Calculated properties

HSE06 predicts that a Br-on-I substitution (BrI) in a sheet of AcPtI (with 25% bromine) (remark: doubtful) has an IP of 4.9 eV. optPBE-vdW predicts that the (100) surface plane of silver antimony sulfide (AgSbS$_{2}$) in Pnma (thickness t = 12.4 Å) has an IP of 5.7 eV. HSE12s gives the (100) surface plane of ScCuSe$_{2}$ in C2/m (thickness t = 12.5 Å) an IP of 5.4 eV. HSE06 predicts that the (100) surface plane of CdZn$_{3}$O$_{4}$ in I-42m (thickness t = 9.4 Å) has an IP of 7.2 eV. HSE06+SOC predicts that a vanadium-on-W substitution (next to 5 S and 1 Te) in a sheet of W$_{2}$S$_{3}$Te (substituted fraction x = 1/12) (remark: doubtful) has an IP of 6.0 eV. PBEsol gives the (001) surface plane of pseudobrookite-type Sc$_{2}$TiO$_{5}$ (thickness t = 10.0 Å) an IP of 7.4 eV. WC predicts that the (010) surface of Ge5S2SeTe2 in Cm (4.0 Å film) has an IP of 4.9 eV. r²SCAN+D3(BJ) gives a nanosheet of HfTiS$_{2}$Se$_{2}$ in P2/m (1-layer slab) an IP of 5.8 eV. HSE06 gives the (11-20) surface of InAlSe2 in R3m (9.3 Å film) an IP of 5.2 eV. MS0 predicts that a nanosheet of Ge$_{2}$Bi$_{2}$Se$_{5}$ in P-3m1 (1-layer slab) has an IP of 5.5 eV. r2SCAN gives the (11-20) surface plane of SrHfP$_{2}$ in R3m (thickness t = 11.5 Å) an IP of 3.4 eV. PBEsol predicts that the (100) surface plane of KLiZnTe$_{2}$ in C2/m (thickness t = 12.0 Å) has an IP of 4.2 eV. v2-sregTM predicts that the (010) surface plane of AcLaS$_{4}$ in Cm (thickness t = 12.9 Å) has an IP of 4.6 eV. LDA gives the (001) surface plane of CaBi$_{2}$O$_{4}$ in C2/m (thickness t = 6.1 Å) an IP of 5.8 eV. HSE06 predicts that the (11-20) surface plane of Pb$_{3}$CdS$_{2}$Se$_{2}$ in R-3m (thickness t = 8.3 Å) has an IP of 5.2 eV. HSE06 predicts that the (010) surface plane of Cd$_{5}$SSe$_{2}$Te$_{2}$ in Cm (thickness t = 4.4 Å) has an IP of 6.1 eV. HSE06 predicts that the (110) surface plane of SrPSe$_{3}$ in P2$_{1}$/c (thickness t = 9.2 Å) has an IP of 4.9 eV. r2SCAN predicts that the (010) surface plane of LuSeO$_{3}$F in P2$_{1}$/m (thickness t = 3.4 Å) has an IP of 6.7 eV. r²SCAN+SOC predicts that the (11-20) surface plane of LiBaInCl$_{6}$ in P312 (thickness t = 13.1 Å) has an IP of 7.5 eV. PBEsol predicts that a film with its surfaces parallel to the (110) planes of hafnium oxide (HfO$_{2}$) (~11 Å thick) has an IP of 5.7 eV. vdW-DF3-opt2 predicts that the (100) surface plane of Si$_{3}$C$_{2}$Ge in Pmn2$_{1}$ (thickness t = 9.3 Å) has an IP of 5.1 eV. PBEsol gives a Cl-on-F substitution (ClF) (site 1 of 3) in a sheet of In$_{3}$SeF$_{7}$ (substituted fraction x = 1/21) (remark: doubtful) an IP of 7.6 eV. HSE06 predicts that the (010) surface plane of LuYO$_{4}$ in Cm (thickness t = 7.3 Å) has an IP of 5.1 eV. LDA gives the (001) surface plane of Cd$_{3}$O$_{2}$Cl$_{2}$ in P2$_{1}$/c (thickness t = 8.9 Å) an IP of 6.6 eV. PBEsol predicts that the (100) surface plane of K$_{3}$OBr in P4/mbm (thickness t = 7.3 Å) has an IP of 2.2 eV. PBEsol gives the (100) surface plane of potassium aurate (KAuO$_{2}$) in Cmcm (thickness t = 4.3 Å) an IP of 3.6 eV. WC predicts that the (100) surface plane of PbTi$_{2}$O$_{5}$ in Pmmn (thickness t = 7.4 Å) has an IP of 5.8 eV. Measurements on CaF2 (Fm-3m) find an ionisation energy of 11.96 eV (printed as work function, Fermi energy plus half the gap). HISS gives the (311) surface of CaF2 in Fm-3m (6.5 Å film) an IP of 10.5 eV. rev-vdW-DF2 predicts that the (010) surface of RbKC2 in Pnma (14.3 Å film) has an IP of 3.7 eV. r2SCAN gives the (100) surface plane of Cs$_{2}$PdH$_{4}$ in P4$_{2}$/mnm (thickness t = 15.3 Å) an IP of 4.2 eV. HISS predicts that a nanosheet of Ge$_{6}$SnSe$_{8}$ in R-3 (number of layers: 2) has an IP of 6.0 eV. BLYP gives the (11-20) surface plane of Pb$_{2}$CdSeTe$_{2}$ in P3m1 (thickness t = 8.7 Å) an IP of 4.6 eV.